hydrogen interstitial near the heterointerface of an amorphous Al2O3 film on amorphous In3GaZn2O8, distance to interface 1 = 3.2 Å, in a-Al2O3, CN(O) = 1 at q = +1, CN(Al) = 2 and CN(Zn) = 1 at q = -1 by TASK (remark: one site in one model; one charge is only metastable; its depth differs with its charge; the same calculation in HSE06 missed its lab check) -> trap energy ET − EV for the +1/-1 transition, with respect to the a-In3GaZn2O8 valence band 3.07 eV
V_In + H near the interface of a-HfO2 on a-In3GaZn2O8, d_int = 3.2 Å (in a-In3GaZn2O8, from interface #1) by HISS (remark: one site in one model; a metastable level in HSE06; the same calculation in HSE06 missed its lab check) -> trap energy ET − EV for the -1/-2 transition, with respect to the a-In3GaZn2O8 valence band 1.38 eV